Relaxed structures from a DFT study of interstitial H in amorphous In-Sn oxide (In:Sn = 9:1)

They can include metastable forms and reference structures, such as a clean host or a free molecule. Learned potentials proposed many of the starting structures, and made any amorphous part.

A periodic cell (HIn54O93Sn6, charge +1), relaxed in r2SCAN:
154
Lattice="12.5471 0 0 0 12.5471 0 0 0 12.5471" pbc="T T T"
In 4.906 4.633 0.174
Sn 10.812 4.988 0.267
O 2.069 11.214 0.376
O 11.586 0.115 0.479
In 3.791 1.63 0.589
O 12.35 3.697 0.89
O 1.644 1.412 1.039
O 7.015 4.838 1.13
O 11.905 6.521 1.202
O 9.295 11.208 1.246
O 7.83 1.762 1.261
O 9.41 7.943 1.291
In 5.037 11.282 1.288
O 6.384 7.869 1.422
O 3.743 9.527 1.429
In 7.929 9.493 1.438
Sn 1.561 9.52 1.486
O 12.066 9.746 1.496
In 1.3 5.946 1.574
O 4.798 3.128 1.715
O 4.045 5.838 1.703
In 12.023 1.862 1.791
O 9.711 4.917 1.965
In 8.049 6.393 2.086
Sn 11.123 11.48 2.196
O 4.074 0.28 2.311
O 2.027 7.756 2.355
O 6.764 11.149 2.399
In 6.846 3.21 2.49
In 4.478 7.791 2.495
In 11.099 8.002 2.54
In 8.162 0.224 2.584
In 2.071 0.003 2.808
O 10.198 0.661 2.933
O 0.053 0.166 3.133
O 1.664 10.516 3.216
In 3.805 4.515 3.349
O 1.635 5.22 3.493
O 8.142 9.157 3.512
O 11.94 2.889 3.595
O 6.701 1.454 3.786
O 10.807 10.296 3.788
O 2.96 2.624 3.925
In 10.304 4.335 3.899
O 8.252 3.744 4.061
O 7.25 6.515 4.114
O 10.125 6.706 4.063
O 12.501 8.102 4.177
In 4.639 1.146 4.254
O 3.859 6.684 4.318
O 4.809 9.137 4.295
O 5.549 4.072 4.418
In 6.597 10.225 4.399
In 1.844 7.202 4.489
In 0.222 10.212 4.728
In 1.145 3.641 4.82
O 8.491 12.308 4.843
O 2.831 12.424 4.801
In 11.593 1.112 4.889
In 8.622 7.908 5.092
O 5.544 11.797 5.325
Sn 7.189 4.981 5.419
H 7.7 12.085 5.368
In 8.025 1.908 5.466
O 11.742 4.727 5.476
O 10.048 2.31 5.631
In 3.71 10.589 5.616
In 11.48 6.844 5.729
In 9.808 10.812 5.708
O 1.893 9.498 5.838
O 11.729 11.757 5.901
O 0.666 2.009 6.033
In 4.824 7.475 5.996
O 2.729 4.488 6.114
O 10.415 8.763 6.094
O 7.879 9.949 6.083
O 4.558 1.626 6.315
O 9.047 5.081 6.359
O 0.946 6.832 6.385
In 4.626 3.703 6.522
In 2.461 0.977 6.586
O 6.928 3.319 6.591
O 5.642 5.688 6.74
O 7.733 7.393 6.915
O 5.119 9.334 7.019
In 10.707 3.744 7.066
O 7.569 0.887 7.345
O 3.567 11.807 7.444
In 5.618 12.498 7.427
O 3.296 7.42 7.515
In 1.331 8.504 7.636
In 2.151 5.517 7.822
O 10.911 6.789 7.824
O 9.829 11.053 7.938
In 7.133 9.129 7.96
O 0.981 0.176 8.067
O 2.633 2.388 8.242
In 8.779 6.094 8.232
In 10.361 8.863 8.204
O 11.131 2.043 8.268
O 0.347 4.433 8.315
O 12.222 9.652 8.44
In 11.728 11.846 8.532
In 0.623 2.302 8.584
In 6.962 2.797 8.657
O 5.055 3.635 8.651
O 6.849 11.086 8.755
In 4.168 8.838 8.912
O 10.208 4.559 9.033
In 8.551 12.476 8.989
In 5.44 5.718 9.239
O 7.446 4.919 9.329
O 1.011 6.933 9.255
O 6.002 7.869 9.338
O 2.143 9.469 9.299
In 2.389 11.659 9.25
O 5.589 0.959 9.398
Sn 11.821 5.836 9.421
O 8.832 8.098 9.359
O 3.366 5.508 9.576
O 8.364 1.978 9.903
In 3.938 2.239 9.87
O 4.175 10.734 9.985
O 10.438 0.211 10.067
In 10.439 2.549 10.212
O 0.442 11.389 10.394
O 11.335 7.556 10.498
In 0.073 9.317 10.622
In 5.907 11.657 10.642
O 2.77 0.603 10.742
O 0.171 2.099 10.745
In 2.345 6.818 10.894
O 3.994 8.05 11.066
O 12.095 4.912 11.165
O 7.933 12.185 11.185
O 10.602 9.856 11.261
O 6.214 3.257 11.433
O 5.909 5.952 11.395
Sn 9.581 8.096 11.386
In 7.794 4.686 11.509
O 3.359 3.159 11.719
In 6.043 8.032 11.717
In 1.183 3.604 11.803
O 9.305 6.138 11.82
In 3.348 9.9 11.76
In 9.938 11.719 11.812
In 0.954 0.252 11.85
In 7.249 1.541 11.863
O 9.647 3.49 11.908
O 7.893 9.01 11.868
O 1.488 8.627 12.069
O 5.551 10.164 12.141
O 2.106 5.403 12.348
O 5.371 0.395 12.39

A periodic cell (HIn54O93Sn6, charge +1), relaxed in HSE06:
154
Lattice="12.5471 0 0 0 12.5471 0 0 0 12.5471" pbc="T T T"
In 4.95 4.633 0.195
Sn 10.819 4.985 0.27
O 2.067 11.195 0.353
O 11.584 0.09 0.47
In 3.789 1.642 0.606
O 12.319 3.647 0.861
O 1.657 1.381 1.04
O 7.029 4.829 1.152
O 11.92 6.488 1.227
O 9.297 11.186 1.238
O 7.806 1.738 1.263
In 5.053 11.291 1.285
O 6.363 7.879 1.439
O 9.39 7.913 1.399
O 3.746 9.54 1.425
Sn 1.563 9.525 1.471
In 7.945 9.467 1.481
O 12.076 9.73 1.5
In 1.328 5.964 1.566
O 4.814 3.13 1.709
O 4.041 5.838 1.698
In 12.009 1.839 1.791
O 9.731 4.904 1.967
In 8.064 6.37 2.096
Sn 11.122 11.465 2.182
O 4.071 0.275 2.311
O 2.03 7.768 2.343
O 6.765 11.146 2.405
In 6.859 3.195 2.499
In 4.468 7.808 2.493
In 11.119 7.979 2.548
In 8.163 0.213 2.585
In 2.069 12.539 2.805
O 10.197 0.643 2.901
O 0.05 0.165 3.11
O 1.652 10.519 3.197
In 3.823 4.524 3.34
O 1.638 5.218 3.482
O 11.935 2.881 3.591
O 8.111 9.174 3.555
O 6.697 1.453 3.798
O 10.807 10.285 3.764
O 2.982 2.656 3.919
In 10.319 4.336 3.892
O 8.271 3.729 4.067
O 7.301 6.494 4.113
O 10.154 6.689 4.096
O 12.511 8.098 4.176
In 4.631 1.149 4.257
O 3.846 6.703 4.307
O 4.798 9.148 4.31
O 5.562 4.086 4.403
In 6.579 10.233 4.426
In 1.832 7.18 4.473
In 0.217 10.208 4.705
In 1.164 3.633 4.811
O 8.5 12.316 4.843
O 2.833 12.438 4.795
In 11.601 1.111 4.88
In 8.639 7.904 5.084
O 5.527 11.799 5.34
Sn 7.195 4.968 5.408
H 7.724 12.076 5.374
In 8.025 1.905 5.473
O 11.737 4.712 5.488
In 3.696 10.6 5.621
O 10.048 2.275 5.652
In 11.492 6.834 5.74
In 9.814 10.816 5.691
O 11.725 11.75 5.837
O 1.873 9.539 5.85
O 0.683 2 6.001
In 4.794 7.474 5.996
O 2.735 4.489 6.134
O 10.421 8.771 6.075
O 7.88 9.986 6.098
O 4.542 1.643 6.308
O 9.026 5.058 6.378
O 0.952 6.846 6.377
In 4.635 3.716 6.519
In 2.452 0.976 6.591
O 6.919 3.315 6.588
O 5.664 5.704 6.697
O 7.791 7.427 6.923
O 5.11 9.321 7.018
In 10.684 3.737 7.056
O 7.554 0.889 7.348
O 3.562 11.824 7.44
In 5.607 12.519 7.423
O 3.284 7.431 7.506
In 1.328 8.515 7.628
In 2.156 5.534 7.827
O 10.921 6.8 7.822
In 7.111 9.141 7.938
O 9.851 11.068 7.932
O 0.949 0.17 8.075
In 8.785 6.096 8.222
In 10.352 8.869 8.164
O 11.137 2.088 8.289
O 2.618 2.361 8.25
O 0.388 4.444 8.358
O 12.209 9.63 8.463
In 0.62 2.302 8.605
In 11.728 11.819 8.594
In 6.951 2.808 8.656
O 5.053 3.646 8.654
O 6.843 11.094 8.755
In 4.165 8.835 8.913
O 10.218 4.586 9.016
In 8.543 12.479 8.979
In 2.382 11.654 9.237
O 7.449 4.938 9.334
In 5.452 5.726 9.273
O 1.016 6.944 9.264
O 5.996 7.873 9.327
O 8.85 8.107 9.349
O 2.155 9.481 9.263
O 5.571 0.967 9.395
Sn 11.832 5.84 9.419
O 3.387 5.55 9.562
O 8.353 1.985 9.886
In 3.919 2.228 9.867
O 4.169 10.731 9.985
O 10.415 0.209 10.072
In 10.42 2.564 10.205
O 0.434 11.368 10.406
O 11.337 7.541 10.508
In 0.06 9.3 10.63
In 5.893 11.666 10.631
O 2.745 0.59 10.71
O 0.175 2.097 10.748
In 2.355 6.823 10.89
O 3.997 8.058 11.072
O 12.077 4.912 11.164
O 7.92 12.2 11.177
Sn 9.569 8.091 11.325
O 10.588 9.843 11.264
O 5.923 5.966 11.417
O 6.245 3.277 11.454
In 7.811 4.703 11.51
O 3.35 3.146 11.717
In 0.96 0.244 11.847
In 1.165 3.605 11.801
In 6.035 8.044 11.752
In 3.355 9.905 11.758
In 9.921 11.704 11.81
In 7.231 1.54 11.865
O 9.642 3.516 11.886
O 9.306 6.161 11.856
O 7.905 8.962 11.914
O 1.491 8.628 12.055
O 5.551 10.179 12.134
O 2.072 5.407 12.328
O 5.35 0.403 12.381

A periodic cell (HIn54O93Sn6, charge +1), relaxed in r2SCAN:
154
Lattice="12.5471 0 0 0 12.5471 0 0 0 12.5471" pbc="T T T"
In 4.928 4.652 0.246
Sn 10.81 5.027 0.254
O 11.594 0.13 0.445
In 3.808 1.656 0.524
O 2.037 11.294 0.479
O 12.328 3.74 0.92
O 1.622 1.503 0.967
O 7.025 4.854 1.145
O 7.887 1.746 1.242
O 11.887 6.569 1.199
O 9.321 11.211 1.236
O 9.411 7.95 1.25
In 5.053 11.316 1.288
O 6.4 7.875 1.4
In 7.935 9.501 1.41
O 3.732 9.579 1.41
Sn 1.578 9.535 1.519
O 12.106 9.77 1.536
In 1.262 5.995 1.618
O 4.828 3.094 1.74
In 11.974 1.893 1.789
O 4.113 5.903 1.766
O 9.691 4.962 1.944
In 8.022 6.428 2.127
O 4.06 0.342 2.242
Sn 11.141 11.505 2.17
O 6.796 11.158 2.33
In 6.896 3.182 2.442
O 2.064 7.788 2.378
In 4.536 7.893 2.514
In 11.051 8.032 2.546
In 8.219 0.22 2.574
In 2.057 12.519 2.631
O 10.267 0.738 2.852
O 0.084 0.159 3.102
O 1.74 10.501 3.313
In 3.774 4.718 3.458
O 8.118 9.064 3.474
O 11.902 2.923 3.608
O 1.594 5.354 3.568
O 6.596 1.416 3.743
O 10.761 10.313 3.743
O 2.835 2.83 3.807
In 10.263 4.365 3.872
In 4.511 1.58 4.041
O 8.242 3.692 4.032
O 10.091 6.692 4.077
O 12.47 8.097 4.149
O 4.886 9.354 4.146
O 7.208 6.451 4.166
O 3.899 6.826 4.371
In 6.82 10.436 4.381
O 5.458 3.986 4.456
In 1.859 7.329 4.53
O 2.895 0.036 4.643
O 8.349 12.137 4.64
In 0.119 10.184 4.724
In 1.086 3.711 4.83
In 11.586 1.118 4.859
In 8.585 7.89 5.129
In 3.496 10.643 5.188
Sn 7.18 4.857 5.416
In 7.929 1.61 5.46
O 11.682 4.703 5.51
O 9.948 2.136 5.665
In 11.477 6.835 5.724
In 9.728 10.882 5.675
O 1.855 9.458 5.783
O 5.52 11.325 5.794
O 11.702 11.761 5.87
O 0.673 2.016 5.994
O 2.746 4.517 6.102
In 4.931 7.433 6.068
O 10.47 8.791 6.051
O 7.938 9.811 6.111
O 4.549 1.582 6.202
O 9.014 5.004 6.377
O 0.94 6.856 6.397
H 5.503 10.431 6.375
In 2.443 0.948 6.536
O 6.92 3.19 6.551
In 4.591 3.649 6.596
O 5.653 5.599 6.767
In 10.594 3.646 7.024
O 7.722 7.319 6.955
O 5.269 9.235 7.077
O 7.507 0.833 7.414
O 3.462 11.778 7.376
In 5.503 0.015 7.523
O 3.322 7.453 7.509
In 1.348 8.526 7.645
In 2.181 5.558 7.818
O 10.91 6.789 7.818
O 9.828 11.069 7.918
O 0.959 0.221 8.065
In 10.393 8.879 8.146
In 7.223 9.075 8.054
O 2.682 2.375 8.188
In 8.809 6.063 8.241
O 11.157 2.036 8.263
O 0.43 4.457 8.355
O 12.24 9.685 8.428
In 11.715 11.882 8.508
In 0.654 2.343 8.56
In 7.008 2.79 8.635
O 5.091 3.607 8.684
O 6.848 11.04 8.805
In 4.191 8.844 8.933
O 10.246 4.54 9.016
In 8.538 12.437 9.007
In 2.377 11.672 9.223
O 7.469 4.897 9.344
In 5.463 5.694 9.279
O 1.033 6.961 9.271
O 8.87 8.133 9.338
O 2.158 9.478 9.299
O 5.565 0.953 9.444
Sn 11.847 5.836 9.41
O 6.012 7.84 9.393
O 3.387 5.515 9.575
O 8.38 1.97 9.909
In 3.925 2.257 9.879
O 4.166 10.756 9.986
O 10.445 0.212 10.058
In 10.46 2.549 10.209
O 0.467 11.399 10.39
O 11.346 7.567 10.479
In 0.084 9.324 10.609
O 2.77 0.62 10.741
O 0.182 2.141 10.727
In 5.927 11.627 10.662
In 2.357 6.805 10.917
O 3.983 8.066 11.077
O 12.126 4.952 11.179
O 7.951 12.178 11.196
O 10.632 9.861 11.291
O 5.906 5.939 11.423
Sn 9.597 8.111 11.38
O 6.225 3.257 11.482
In 7.803 4.682 11.532
O 3.367 3.209 11.709
In 6.044 8.027 11.713
In 0.936 0.292 11.823
O 9.315 6.146 11.771
O 7.896 9.021 11.837
In 3.336 9.928 11.767
In 9.957 11.727 11.806
In 7.261 1.534 11.852
O 9.67 3.504 11.905
In 1.186 3.616 11.858
O 1.503 8.688 12.085
O 5.543 10.156 12.15
O 5.391 0.395 12.369
O 2.121 5.428 12.416

A periodic cell (HIn54O93Sn6, charge +1), relaxed in HSE06:
154
Lattice="12.5471 0 0 0 12.5471 0 0 0 12.5471" pbc="T T T"
In 4.976 4.656 0.285
Sn 10.822 5.027 0.256
O 11.588 0.111 0.436
In 3.818 1.668 0.535
O 2.024 11.293 0.47
O 12.293 3.688 0.891
O 1.64 1.489 0.961
O 7.875 1.723 1.24
O 7.045 4.847 1.171
O 11.912 6.536 1.232
O 9.329 11.192 1.225
In 5.066 11.311 1.289
O 6.388 7.879 1.405
O 9.392 7.919 1.354
In 7.95 9.478 1.446
O 3.719 9.585 1.365
Sn 1.58 9.547 1.501
O 12.119 9.758 1.549
In 1.303 6.024 1.626
O 4.859 3.088 1.733
In 11.941 1.874 1.788
O 4.114 5.91 1.785
O 9.714 4.954 1.944
In 8.034 6.412 2.139
O 4.058 0.333 2.237
Sn 11.141 11.491 2.154
O 6.812 11.165 2.317
In 6.922 3.163 2.446
O 2.07 7.816 2.381
In 4.537 7.925 2.499
In 8.225 0.207 2.568
In 11.071 8.005 2.556
In 2.049 12.53 2.602
O 10.264 0.719 2.83
O 0.078 0.16 3.069
O 1.74 10.517 3.298
In 3.795 4.756 3.487
O 8.071 9.08 3.511
O 11.897 2.919 3.602
O 1.617 5.375 3.576
O 10.755 10.303 3.717
O 6.587 1.431 3.759
O 2.868 2.877 3.806
In 10.282 4.376 3.863
In 4.501 1.585 4.037
O 8.267 3.68 4.033
O 4.863 9.484 3.998
O 10.117 6.678 4.11
O 7.264 6.425 4.169
O 12.475 8.099 4.152
O 3.911 6.899 4.385
In 6.802 10.462 4.394
O 5.47 4.022 4.471
In 1.858 7.347 4.533
O 2.882 0.06 4.628
O 8.338 12.139 4.633
In 0.11 10.18 4.697
In 1.104 3.713 4.82
In 11.598 1.118 4.85
In 8.591 7.899 5.124
In 3.459 10.648 5.058
Sn 7.202 4.838 5.41
In 7.935 1.599 5.468
O 11.688 4.69 5.514
O 9.955 2.094 5.689
In 11.486 6.827 5.737
In 9.729 10.884 5.655
O 1.859 9.467 5.762
O 5.463 11.292 5.81
O 11.696 11.75 5.801
O 0.694 2.012 5.954
O 10.471 8.795 6.033
O 2.767 4.533 6.122
In 4.889 7.361 6.141
O 7.941 9.829 6.118
O 4.534 1.599 6.19
O 9.009 4.974 6.395
O 0.944 6.872 6.396
H 5.443 10.408 6.369
In 2.434 0.953 6.543
O 6.932 3.178 6.552
In 4.608 3.652 6.598
O 5.695 5.579 6.774
In 10.589 3.636 7.014
O 7.779 7.332 6.962
O 5.266 9.175 7.063
O 7.48 0.815 7.41
O 3.452 11.84 7.411
In 5.481 0.023 7.514
O 3.3 7.44 7.541
In 1.348 8.534 7.635
In 2.177 5.554 7.837
O 10.919 6.797 7.82
O 9.848 11.085 7.907
In 7.209 9.069 8.036
O 0.916 0.221 8.072
In 10.383 8.885 8.108
O 2.659 2.369 8.199
In 8.818 6.051 8.232
O 11.162 2.082 8.285
O 0.451 4.461 8.391
O 12.228 9.661 8.444
In 0.649 2.339 8.597
In 7 2.791 8.633
In 11.713 11.855 8.574
O 5.091 3.601 8.691
O 6.847 11.024 8.812
In 4.19 8.845 8.94
O 10.255 4.564 9.008
In 8.524 12.43 8.994
In 2.365 11.676 9.215
In 5.471 5.681 9.33
O 1.038 6.964 9.288
O 8.88 8.151 9.323
O 2.168 9.496 9.254
O 5.549 0.95 9.441
O 7.472 4.909 9.357
Sn 11.855 5.839 9.414
O 6.003 7.835 9.395
O 3.401 5.524 9.578
O 8.369 1.971 9.89
In 3.905 2.24 9.873
O 4.157 10.749 9.995
O 10.419 0.209 10.061
In 10.438 2.564 10.203
O 0.457 11.381 10.401
O 11.346 7.557 10.484
In 0.072 9.31 10.611
O 2.741 0.61 10.712
O 0.18 2.143 10.74
In 5.915 11.629 10.652
In 2.369 6.796 10.916
O 3.979 8.067 11.076
O 12.123 4.959 11.185
O 7.939 12.189 11.184
Sn 9.585 8.109 11.317
O 10.62 9.85 11.289
O 6.259 3.276 11.51
In 7.823 4.695 11.539
O 5.916 5.95 11.454
O 3.36 3.192 11.706
In 6.038 8.04 11.729
In 0.936 0.289 11.821
O 9.321 6.17 11.804
In 3.336 9.929 11.761
In 9.94 11.713 11.8
In 7.242 1.529 11.852
O 9.669 3.531 11.884
In 1.176 3.614 11.87
O 7.91 8.978 11.878
O 1.503 8.7 12.071
O 5.547 10.165 12.142
O 5.375 0.397 12.361
O 2.098 5.431 12.415

A periodic cell (HIn54O93Sn6, charge -1), relaxed in r2SCAN:
154
Lattice="12.5471 0 0 0 12.5471 0 0 0 12.5471" pbc="T T T"
In 4.918 4.681 0.182
Sn 10.84 5.032 0.253
O 11.639 0.124 0.45
O 2.029 11.178 0.439
In 3.82 1.531 0.506
O 12.427 3.76 0.91
O 1.663 1.399 1.039
O 7.029 4.845 1.115
O 7.868 1.822 1.174
O 11.888 6.551 1.209
O 9.383 11.24 1.245
O 9.405 7.939 1.422
O 3.595 9.231 1.353
O 6.418 7.927 1.47
Sn 1.497 9.415 1.481
O 12.028 9.732 1.468
O 4.763 3.093 1.635
In 8.005 9.546 1.557
In 1.217 5.842 1.656
In 12.055 1.897 1.794
O 4.167 5.854 1.825
In 4.916 10.872 1.83
O 9.755 4.894 1.947
In 8.094 6.367 2.079
Sn 11.182 11.516 2.184
O 4.099 0.206 2.261
O 6.889 11.246 2.323
In 6.833 3.183 2.445
O 1.834 7.67 2.413
In 8.255 0.298 2.509
In 4.606 7.787 2.621
In 11.112 8.021 2.601
In 2.084 12.497 2.746
O 10.31 0.808 2.785
O 0.093 0.168 3.161
In 3.799 4.351 3.232
O 1.644 10.469 3.188
O 12.01 2.93 3.609
O 1.761 5.229 3.575
O 8.156 9.256 3.622
O 6.665 1.429 3.704
O 4.901 9.789 3.749
O 10.842 10.35 3.774
O 2.929 2.568 3.931
In 10.32 4.317 3.889
O 8.301 3.673 3.975
O 7.294 6.454 4.07
O 10.124 6.676 4.093
In 4.629 1.124 4.244
O 12.471 8.134 4.248
O 5.563 3.999 4.259
O 3.952 7.175 4.53
In 6.84 10.645 4.485
In 1.883 7.31 4.553
O 8.502 12.22 4.62
In 0.22 10.25 4.745
O 2.805 12.398 4.769
In 11.615 1.126 4.88
In 1.157 3.676 4.885
In 8.574 7.91 5.09
Sn 7.216 4.835 5.299
In 8.009 1.623 5.431
O 5.497 11.922 5.403
O 11.717 4.714 5.51
In 3.756 10.573 5.527
O 10.016 2.244 5.608
In 11.456 6.854 5.747
In 9.749 10.874 5.681
O 1.901 9.5 5.813
O 11.713 11.779 5.918
O 0.67 2.019 6.058
O 10.381 8.799 6.068
O 2.734 4.521 6.159
O 7.872 9.967 6.213
O 4.493 1.635 6.303
O 9.002 5.014 6.363
O 0.91 6.826 6.402
In 4.926 7.34 6.402
O 6.935 3.158 6.467
In 4.613 3.669 6.492
In 2.448 0.94 6.58
O 5.724 5.478 6.561
O 7.729 7.407 6.899
O 5.023 9.398 6.905
In 10.626 3.705 7.044
O 7.606 0.85 7.392
O 3.534 11.805 7.447
In 5.603 12.481 7.469
O 3.177 7.413 7.6
In 1.313 8.524 7.626
O 10.833 6.802 7.822
In 2.123 5.526 7.881
In 7.067 9.123 8.024
O 9.825 11.071 7.961
O 0.958 0.185 8.076
In 8.705 6.075 8.196
In 10.286 8.888 8.163
O 11.12 2.051 8.257
O 2.623 2.361 8.26
O 0.338 4.447 8.34
O 12.179 9.636 8.412
In 11.714 11.845 8.53
In 0.614 2.314 8.577
In 6.967 2.763 8.566
O 5.05 3.632 8.622
O 5.689 7.459 8.571
O 6.801 11.11 8.777
O 10.194 4.563 9.035
In 4.16 8.86 8.968
In 8.531 12.454 9.027
In 2.384 11.67 9.25
O 5.609 1.006 9.344
O 7.436 4.892 9.34
O 0.968 6.97 9.298
O 2.122 9.509 9.276
In 5.369 5.584 9.414
Sn 11.787 5.852 9.409
O 8.74 8.132 9.36
O 3.266 5.418 9.689
O 8.344 2.019 9.916
In 3.953 2.21 9.869
O 4.16 10.759 10.038
O 10.443 0.25 10.076
In 10.432 2.543 10.204
H 6.223 9.117 10.176
O 0.427 11.388 10.387
O 11.264 7.567 10.464
In 0.064 9.303 10.565
O 0.164 2.143 10.746
O 2.748 0.592 10.768
In 5.934 11.568 10.762
In 2.307 6.828 10.959
O 3.982 8.069 11.023
O 12.162 5 11.183
O 10.6 9.885 11.189
O 7.958 12.186 11.172
Sn 9.541 8.153 11.348
O 6.192 3.389 11.412
O 5.938 6.095 11.441
In 7.821 4.727 11.51
O 3.356 3.145 11.694
In 7.2 1.598 11.791
In 1.238 3.642 11.775
In 6.034 8.202 11.849
In 3.336 9.932 11.81
In 9.954 11.733 11.812
In 0.947 0.244 11.853
O 9.699 3.558 11.881
O 9.288 6.206 11.869
O 1.441 8.612 12.03
O 7.962 9.124 12.008
O 5.406 0.563 12.159
O 5.424 10.288 12.407
O 2.186 5.411 12.46

A periodic cell (HIn54O93Sn6, charge -1), relaxed in HSE06:
154
Lattice="12.5471 0 0 0 12.5471 0 0 0 12.5471" pbc="T T T"
In 4.985 4.694 0.211
Sn 10.845 5.026 0.258
O 11.641 0.097 0.441
O 2.028 11.158 0.406
In 3.82 1.552 0.521
O 12.385 3.701 0.88
O 1.68 1.368 1.036
O 7.045 4.84 1.139
O 7.834 1.794 1.182
O 11.901 6.509 1.246
O 9.386 11.219 1.236
O 3.593 9.246 1.358
O 6.39 7.944 1.48
O 9.386 7.912 1.546
Sn 1.498 9.432 1.465
O 12.036 9.716 1.471
O 4.776 3.103 1.625
In 8.02 9.521 1.6
In 1.257 5.876 1.654
In 12.029 1.876 1.796
O 4.147 5.855 1.816
In 4.925 10.872 1.845
O 9.767 4.88 1.946
In 8.108 6.34 2.098
Sn 11.182 11.503 2.168
O 4.097 0.202 2.259
O 6.898 11.23 2.332
O 1.832 7.698 2.414
In 8.252 0.281 2.513
In 6.849 3.171 2.462
In 4.588 7.799 2.611
In 11.138 7.997 2.61
O 10.301 0.784 2.753
In 2.082 12.509 2.755
O 0.085 0.18 3.136
In 3.818 4.35 3.222
O 1.621 10.492 3.163
O 11.997 2.925 3.608
O 1.77 5.232 3.569
O 6.661 1.427 3.723
O 8.113 9.252 3.666
O 10.839 10.339 3.746
O 4.89 9.817 3.757
O 2.948 2.588 3.919
In 10.335 4.328 3.883
O 8.327 3.656 3.99
O 7.343 6.425 4.08
O 10.158 6.646 4.127
O 5.595 4.014 4.215
In 4.627 1.124 4.253
O 12.476 8.129 4.252
O 3.943 7.207 4.52
In 1.882 7.316 4.549
In 6.833 10.652 4.511
O 8.497 12.219 4.618
In 0.213 10.244 4.72
O 2.815 12.41 4.765
In 11.627 1.124 4.878
In 1.171 3.673 4.875
In 8.596 7.891 5.082
Sn 7.218 4.813 5.294
In 8.009 1.611 5.442
O 5.492 11.927 5.423
O 11.716 4.693 5.528
In 3.752 10.581 5.528
O 10.017 2.19 5.641
In 9.756 10.876 5.66
In 11.474 6.839 5.76
O 1.894 9.514 5.802
O 11.712 11.766 5.854
O 0.69 2.01 6.025
O 10.384 8.802 6.047
O 2.733 4.516 6.18
O 7.884 10.002 6.234
O 4.474 1.653 6.294
O 8.98 4.982 6.381
O 0.92 6.839 6.396
In 4.9 7.335 6.4
O 6.918 3.15 6.469
In 4.607 3.675 6.524
O 5.715 5.482 6.515
In 2.442 0.94 6.584
O 7.769 7.424 6.899
O 5.016 9.387 6.892
In 10.604 3.687 7.035
O 7.593 0.851 7.401
O 3.526 11.817 7.44
In 5.593 12.488 7.473
O 3.171 7.422 7.595
In 1.315 8.535 7.614
O 10.843 6.812 7.819
In 2.127 5.541 7.888
In 7.055 9.132 7.992
O 9.85 11.088 7.959
O 0.928 0.18 8.08
In 10.286 8.899 8.122
In 8.717 6.073 8.18
O 11.132 2.089 8.278
O 2.615 2.34 8.266
O 0.379 4.455 8.388
O 12.176 9.618 8.421
In 0.617 2.314 8.601
In 6.951 2.763 8.568
O 5.052 3.65 8.642
O 5.687 7.467 8.556
In 11.715 11.828 8.596
O 6.788 11.109 8.78
O 10.205 4.584 9.016
In 4.16 8.855 8.972
In 8.522 12.449 9.019
O 2.134 9.52 9.242
In 2.377 11.661 9.234
O 5.588 1.024 9.319
O 7.443 4.921 9.342
O 0.97 6.98 9.307
O 8.755 8.155 9.332
In 5.383 5.604 9.437
Sn 11.797 5.853 9.408
O 3.29 5.462 9.676
O 8.331 2.027 9.909
In 3.933 2.195 9.874
O 4.161 10.751 10.035
O 10.418 0.253 10.087
In 10.417 2.554 10.2
H 6.239 9.103 10.202
O 0.418 11.367 10.395
O 11.265 7.557 10.463
In 0.057 9.285 10.566
O 2.717 0.573 10.728
O 0.162 2.14 10.747
In 5.919 11.582 10.759
In 2.315 6.832 10.956
O 3.98 8.079 11.027
O 12.137 4.997 11.184
O 10.589 9.878 11.173
O 7.943 12.197 11.162
Sn 9.53 8.154 11.277
O 6.228 3.419 11.435
In 7.844 4.753 11.5
O 5.949 6.113 11.457
O 3.326 3.128 11.684
In 7.194 1.61 11.791
In 1.212 3.637 11.78
In 3.346 9.936 11.809
In 9.937 11.715 11.809
In 0.952 0.231 11.851
O 9.687 3.583 11.858
O 9.296 6.236 11.896
In 6.04 8.224 11.869
O 1.439 8.61 12.021
O 5.377 0.613 12.103
O 7.993 9.075 12.059
O 2.136 5.415 12.44
O 5.415 10.318 12.413
